Computed values

Bi2TeO6 in Cmce, +2% uniaxial strain along [010] / MACE-MPA-0 (machine-learned potential) / E_strain 1.648 meV atom⁻¹ / longitudinal stress in uniaxial tension (+) or compression (−) 1.913 GPa
ordered In0.5Al0.5S in R-3m, #166 / r2SCAN / mean density of states in a window of roughly ±0.2 eV centred on E_F 0.063 states/eV per atom / isotropic shear modulus μ (Hill approximation) 24.67 GPa / modulus of elasticity (Hill average) 65.42 GPa / elastic stiffness coefficient c11 119.7 GPa / elastic stiffness coefficient c12 37.97 GPa / elastic stiffness coefficient c13 31.60 GPa
LaPdCuLi in R3m, #160 / r²SCAN+SOC / mean density of states in a window of roughly ±0.2 eV centred on E_F 0.456 states/eV per atom / average electron speed at the Fermi level 4.621 10⁵ m/s
Ba2MgSO6 in Fm-3m / GW (G0W0 from PBE) / theoretical electronic band gap 3.5 eV